Calculated properties

Task: estimate the ωB97X-D3(BJ) result for gaseous SeBr2 (name: selenium dibromide).
Answer: Hirshfeld charge on the Se atom 0.10 e and Hirshfeld charge on each Br atom -0.05 e

Task: estimate the r²SCAN+rVV10 result for a single rhodium adatom on rhodium (111) with silver on a quarter of the top-layer lattice sites (remark: this method missed its lab check on metal adatoms; functionals disagree on its spin; the slab's magnetism may be an artefact; the added element's arrangement is assumed).
Answer: adsorption energy from the free atom (negative if bound) -4.339 eV

Task: estimate the PBEsol result for orthorhombic Pca2_1 ZrO₂ with Gd and Ge on 12.5% and 6.25% of the cation sites and compensating V_O on 3.12% of the O sites (fully relaxed, one Zr₂₆Gd₄Ge₂O₆₂ special quasirandom structure (SQS), single-domain, x_1 along the long axis and x_3 along P, with P referenced to fluorite) (remark: not checked against measurements; the polar phase is strongly distorted).
Answer: piezoelectric constant d31 7.7 pm/V, piezoelectric constant d32 -2.9 pm/V, piezoelectric constant d15 2.3 pm/V and piezoelectric constant d24 15.0 pm/V

Q: What does r²SCAN+rVV10 give for monoclinic (P21/c) ZrO2 with Mo on 6.25% of the cation sites and compensating vacancies on 3.12% of the cation sites (stress-free, one quasi-random Zr29Mo2O64 cell) (remark: not checked against measurements)?
A: The Hill bulk modulus is 155 GPa and the Hill shear modulus is 87 GPa.